Sc-Zr-Pb compound ScZrPb (#129); r2SCAN; K_0: 80 GPa